Calculated properties

3R-tungsten disulphide, ε_[1-100] = -2.4%, uniaxial
functional: DD-RSH-CAM
calculated Eg^dir: 2.637 eV
experimental value: unstrained WS2 (3R, R3m): smallest direct gap 2.06 eV (77 K, A exciton transition energy, exciton binding not added)

Zn2Mg4S4TeSe (Cm, no. 8), [001]–[010] shear strain: +1.5%
functional: M06-HF
calculated Eg^dir: 7.861 eV